Computed values

crystal & symmetry & system & theory & remark & result \\
\hline
amorphous oxide with a metal composition of In:Ga:Zn = 4:2:3 & - & O atom (bonded to 2 In, 1 Ga and 1 Zn; 3.22 Å from the defect) at interstitial H (charge -1; as H on metal; nearest metals In at 1.8 Å, Zn at 2.3 Å, In at 2.8 Å, Zn at 3.0 Å and Zn at 3.1 Å) & LAK on r²SCAN geometries & such values missed their lab check; a learned potential made the glass; usually not the lowest form at this charge & quadrupole coupling C_Q of ¹⁷O 1.77 MHz \\
gas-phase fragmentation of the OsOF$_2$⁻ anion to OsF$_2$⁻ and atomic oxygen & - & - & ωB97M-V//ωB97X-D3(BJ) & not checked against measurements & dissociation energy at 0 K 5.34 eV \\
the gas-phase dissociation Mo(CO)4(PH3)⁺ → Mo(CO)3(PH3)⁺ + CO & - & - & ωB97M-V//ωB97X-D3(BJ) & not checked against measurements; far from the other functionals & dissociation energy at 0 K 1.40 eV \\
bare Cu(111) & - & ordered monolayer of the phosphonic acid C4H11O3P (R-PO(OH)2 → RPO3H* + ½ H2, R = butyl), 3.64 molecules per nm², 1 per cell & optB88-vdW on rev-vdW-DF2 geometries & this kind of calculation missed its lab check; such changes were mostly too negative; noisy by about 0.05 eV & change in work function on coating -0.97 eV \\
adsorbed CH$_3$CH$_2$CHC on the Al-terminated γ-TiAl(110) surface & - & - & RPBE//rev-vdW-DF2 & the same calculation in rev-vdW-DF2 missed its lab check & formation energy (against CH4(g) and H2(g)) 4.29 eV \\
Al(C$_2$H$_5$)$_3$Cl* + ScCl$_2$* → Al(C$_2$H$_5$)$_2$Cl* + Sc(C$_2$H$_5$)Cl$_2$* on Al$_3$Sc(111) (Al/Sc termination) & - & - & r²SCAN+rVV10//rev-vdW-DF2 & this method puts whole depositions too far uphill & reaction energy (each species adsorbed separately) -0.87 eV \\
gas-phase reaction SiH2I2 + NH3 → SiHI2(NH2) + H2 & - & - & CCSD(T)//PBE0-D3(BJ) & - & reaction enthalpy at 298 K -51.6 kJ/mol \\
dangling bond of Ge3≡Ge• type near the Ge(001)/Al$_2$O$_3$ interface & - & 0.6 Å into the Ge from interface 2, the lower (001) face of Ge against Al2O3, total charge 0, reaction: Ge• + H2 → Ge-H + H & r²SCAN + harmonic transition-state theory & one path at one site in one model; the released atom ends up bonded, not free; an end point may not be fully relaxed; only H's modes are counted; no tunnelling; not checked against measurements & kinetic isotope effect on the forward rate, hydrogen over deuterium (at 125 °C) 5.0; kinetic isotope effect on the forward rate, hydrogen over deuterium (at 400 °C) 2.9 \\
gas-phase dissociative ionization e⁻ + MoEtCl4 → MoEtCl3⁺ (rearranged) + Cl + 2 e⁻ & - & - & ωB97M-V//ωB97X-D3(BJ) & not checked against measurements & thermochemical threshold energy at 0 K 10.29 eV \\
m-HfO$_2$ & - & defect pair of a substitutional Al impurity at the Hf site and an O vacancy defect (AlHf–VO), charge +1, on the O site with 3 Hf at 2.04 to 2.14 Å, atom: O with 1 Al at 1.91 Å and 2 Hf at 2.04 to 2.07 Å, 1.9 Å from the defect & PBEsol ΔSCF on r²SCAN geometries & such values missed their lab check & core-level O 1s binding-energy shift (relative to the same site in the perfect crystal) 0.31 eV; core-level O 1s binding-energy shift (relative to the mean over O's sites in the perfect crystal) 0.08 eV \\
two-atom system of uncharged Sc and Fe in free space & - & lowest-energy electronic solution found, head-on encounter, energy as E$_{CM}$ & scalar-relativistic MP2 & not checked against measurements; far from CCSD(T), as second order isn't enough & distance of closest approach (at 3 eV) 1.266 Å; distance of closest approach (at 10 eV) 1.198 Å; distance of closest approach (at 30 eV) 1.073 Å \\
ZrCl & #166 & - & PBEsol & without dispersion, so weakly bound layers or chains may lie too far apart; the lattice has imaginary phonons at 295 K in one or more functionals & lattice constant a (hexagonal axes) 3.393 Å; lattice constant c (hexagonal axes) 28.161 Å \\
oxygen at the Σ13 (431)[-111] symmetric tilt boundary of body-centered cubic Mo & - & solute swapped for a Mo atom 1.4 Å from the plane of the boundary, one per 1.01 nm² of boundary area & r2SCAN & this method missed its lab check; the solute relaxes over 1 Å off that site & segregation energy from an interstitial site in bulk Mo (negative if bound) -1.24 eV \\
two-atom system of uncharged Na and Rb in free space & - & different orbitals for different spins, lowest state found & scalar-relativistic Hartree-Fock & unlike r2SCAN's & net number of unpaired spins (0.3 Å apart) 2; net number of unpaired spins (0.35 Å apart) 2; net number of unpaired spins (0.4 Å apart) 2; net number of unpaired spins (0.45 Å apart) 2; net number of unpaired spins (0.5 Å apart) 2; net number of unpaired spins (0.6 Å apart) 2 \\
gaseous CrOBr3⁺ & - & singlet, cation of: tribromooxochromium & ωB97M-V//ωB97X-D3(BJ) & a ground state's spin is unsure & electronic energy of the triplet relative to the singlet 0.08 eV \\
the gas-phase dissociation Ru(cod)(CO)2 → Ru(CO)2 + cod & - & cod: 1,5-cyclooctadiene & r²SCAN-D4//ωB97X-D3(BJ) & not checked against measurements & bond dissociation energy at 0 K 2.89 eV \\
Al$_6$Re & #63 & (110)-oriented single crystal, current direction [1-10], completely diffuse boundary scattering at the surfaces & r²SCAN + a Boltzmann size-effect model & not checked against measurements; its bulk resistivity comes from a calculation that missed its lab check & square-wire resistivity at 295 K (5 nm wide) 158 μΩ cm; square-wire resistivity at 295 K (10 nm wide) 110 μΩ cm; square-wire resistivity at 295 K (20 nm wide) 86.4 μΩ cm \\
supported Ag_2 cluster on bare c-TaN(100) with a distorted substrate & - & lowest in energy among the flat-lying isomers & PBEsol & a soft, vacancy-free slab, unlike the real crystal & shortest Ag-Ag distance within the cluster 2.73 Å; shortest distance to a surface N atom 2.82 Å; net Bader charge on the cluster -0.56 e; net Hirshfeld spin moment on the cluster 0.0 μB; adhesion energy against the free cluster frozen in this shape (positive if bound) 2.43 eV \\
GaP & - & substitutional C impurity at the Ga site (CGa), growth conditions chosen to minimise the dopant's formation energy, chemical potentials of 0 eV (C) and -1.05 eV (Ga) referenced to the elements & r²SCAN with HSE06 band edges & not converged with the cell's size; not checked against measurements & formation energy with Fermi level at valence band top (charge -2) 7.52 eV \\
amorphous Al$_2$O$_3$ with 7.2×10¹⁴ OH/cm² & - & pentakis(dimethylamido)tantalum adsorbed, A = 1.11 nm², P = 10 Pa & transition-state theory on r²SCAN+rVV10 & not checked against measurements; crowded by its periodic images; includes a rearrangement of the surface; one patch of a glass that a learned potential made; the slab has a lower form & log10 of the equilibrium fractional coverage by the intact molecule, ignoring reactions (250 °C) -3.5 \\
gas-phase reaction BCl2Br → BCl2 + Br & - & - & CCSD(T)//PBE0-D3(BJ) & not checked against measurements & bond dissociation enthalpy at 298 K 414.0 kJ/mol \\
rocksalt-structured AlN with substitutional Sc at a cation fraction of 4.17% & - & zero stress, one Al$_{46}$Sc$_2$N$_{48}$ special quasirandom structure (SQS) & r2SCAN & - & lattice constant a 4.063 Å \\
loss of one I atom from adsorbed SiI$_2$ to the surface, forming SiI* and I*, on Si-terminated MoSi$_2$(112) in the tetragonal phase & - & - & harmonic transition-state theory on rev-vdW-DF2 & this method missed its lab check on barriers & log10 of the reaction probability per collision from the gas (300 °C) 0.0 \\
amorphous Si$_3$N$_4$, surface groups: 4.3 NH$_2$/nm² + 4.3 NH/nm² & - & reaction [C3H4F3S]* + MoO2Cl2 → Cl* + [C3H4F3S]MoO2Cl at a full inhibitor layer of CF3C2H4SH (bound by CF3C2H4SH + NH2* → C3H4SF3* + NH3; 3.4 per nm²), less one molecule per cell,, 1.16 nm² supercell & HSE06-D3(BJ)//r²SCAN+rVV10 & not checked against measurements; a higher saddle may lie on the way; a lower path may exist; an unconfirmed saddle; its edge-sharing tetrahedra may be unusually reactive; one patch of a glass that a learned potential made; the reference layer relaxed to a lower form; the slab has a lower form & transition-state energy (relative to the separated reactants) 0.53 eV; activation barrier (from the adsorbed state) 1.44 eV \\
adlayer of Cp on Ni-terminated δ-Ni2Si(100) (axes b < a < c) & - & surface cell area 1.57 nm² & rev-vdW-DF2 & - & work function (0.6 per nm²) 4.49 eV; mean Bader charge per adsorbate (0.6 per nm²) -0.29 e; work function (1.3 per nm²) 4.33 eV; mean Bader charge per adsorbate (1.3 per nm²) -0.28 e; work function (1.9 per nm²) 4.12 eV; mean Bader charge per adsorbate (1.9 per nm²) -0.30 e \\
gaseous HfEt(NMe2) & - & name: (dimethylamido)(ethyl)hafnium & r²SCAN-D4//ωB97X-D3(BJ) & not checked against measurements; more diffuse functions might bind the anion more & anion vertical detachment energy 0.35 eV \\
bare C54-TiSi2(001) & - & reaction MoCl5 → MoCl4* + Cl* at a full inhibitor layer of acetylacetone (enol) (bound by Hacac → C5H7O2* + H*; 2.6 per nm²), less one molecule per cell,, 1.57 nm² cell, gas at 10 Pa & transition-state theory on r²SCAN+rVV10 & not checked against measurements; from a constrained structure, not a true saddle; other bonds change too; the inhibitors move aside, over an unknown barrier; the slab has a lower form; with estimated vibrations & log10 of the reverse rate constant in s⁻¹ (400 °C) 6.2 \\
Rh$_2$Si & #62 & C substituting for Si in an off-center position & RPBE & not checked against measurements & formation energy relative to that of C's most stable site (extreme Rh-rich limit, where a native defect costs no energy) 0.00 eV; formation energy relative to that of C's most stable site (extreme Si-rich limit, where a native defect costs no energy) 1.20 eV; formation energy relative to that of C's most stable site (chemical potentials midway between their two extremes) 0.00 eV \\
amorphous SiO2 with one OH group to six Si (modelled as Si36O75H6) & - & reaction Si-OH + NH3 → Si-NH2 + H2O of one molecule with one Si-OH bond, at one 1.61 Å bond picked as typical, with the attacked Si bonded to 4 O, and the leaving O to 1 H and 1 Si at an angle of 119° to the bond & r²SCAN on r²SCAN+rVV10 geometries & barely checked against measurements; the glass is a bond-switching model; probably about 0.2 eV too low, to judge by coupled cluster on molecules & transition-state energy (relative to the free gas and the empty glass) 1.48 eV; activation barrier (from the molecule's lowest state beside the bond) 1.71 eV \\
Si & - & defect pair of a substitutional Sn atom and C at an interstitial site ($\mathrm{Sn_{Si}}$–$\mathrm{C_{i}}$), lowest-energy structure taken separately for each charge & r2SCAN & - & lowest principal value of the elastic dipole (positive if it expands the crystal) (charge 0) 0.6 eV; middle principal value of the elastic dipole (positive if it expands the crystal) (charge 0) 11.6 eV; highest principal value of the elastic dipole (positive if it expands the crystal) (charge 0) 23.0 eV \\
two-atom system of uncharged Ge and Ru in free space & - & zero of energy at infinitely separated atoms, lowest electronic state obtained & scalar-relativistic LDA & not checked against measurements & interaction energy (1.3 Å apart) 33.29 eV; interaction energy (1.4 Å apart) 18.64 eV; interaction energy (1.5 Å apart) 9.337 eV; interaction energy (1.6 Å apart) 3.444 eV; interaction energy (1.8 Å apart) -2.744 eV; interaction energy (2 Å apart) -4.839 eV \\
aqueous conversion of [Ta(C7H5O2)(OH)4(H2O)] (distorted octahedral, singlet, ligand bound by 1 carboxyl O) to [Ta(C7H5O2)(OH)4] (octahedral, singlet, ligand bound by 2 carboxyl O) & - & balanced by liquid water; ligand, in any protonation state: benzoate & r²SCAN-D4/SMD//B3LYP-D4 with no outer waters & not checked against measurements & standard Gibbs energy change at 25 °C 10.2 kJ/mol \\